1. Mo2S2SeTe [P3m1], Bi(Se) center, 1/4 substitution: PBE+D3(BJ) unit cell dimension a 3.285 angstrom, doped-site bond distance d_avg, averaged over the 3 nearest neighbours 2.845 angstrom, relative change in volume per atom 1.105 %
2. AuGaTe2 [P3m1]: DFT-PBE heat of formation -0.18 eV per atom